Q: What does DFT (r2SCAN) give for the V_B–H complex in niobium diboride in P6/mmm (H adjacent to 1 B) (remark: the real crystal is probably full of vacancies, unlike this ideal one)?
A: The lowest of the three local vibrational mode energies of H (host atoms fixed) is 97 meV, the ħω_2 of H in the frozen host (ω_1 ≤ ω_2 ≤ ω_3) is 139 meV and the ħω_max of the three H modes (fixed host) is 186 meV.